First-principles data

Within ωB97X-D3(BJ), the reactant complex of the gas-phase ligand exchange TiCpCl3 + Zn(C2H5)2 → Ti(C2H5)CpCl2 + Zn(C2H5)Cl (singlet) is found to have a Zn-Cl distance (bond that the reaction forms) of 2.93 Å and a Zn-Cl Mayer bond order (bond that the reaction forms) of 0.08.

the Ni(C<sub>2</sub>H<sub>5</sub>)Cl···Zn(C<sub>2</sub>H<sub>5</sub>)Cl product complex formed by gas-phase ligand exchange between NiCl<sub>2</sub> and Zn(C<sub>2</sub>H<sub>5</sub>)<sub>2</sub> (S = 1) was studied in ωB97X-D3(BJ), where its Zn-Cl distance (bond that the reaction forms) equals 2.31 Å and its Zn-Cl Mayer bond order (bond that the reaction forms) equals 0.55.